According to PBEsol+D3, antifluorite sodium telluride has a calculated Eg^dir of 2.210 eV.